{"formula": "TaW", "sg": "Cmmm, No. 65", "case": "+2% uniaxial strain along [010]", "xc": "EAM (force field)", "volume [Å³ per atom]": 16.9}
{"formula": "Ta₃W₂Cr₃N₄", "sg": "P4mm, No. 99", "xc": "PBE", "a [Å]": 3.026, "length of lattice vector c [Å]": 15.01, "D_calc [g/cm^3]": 13.56, "mean NN distance [Å]": 2.113, "d_min(Ta–first shell) [Å]": 2.165, "maximum first-shell Ta–neighbour separation r_max [Å]": 2.315}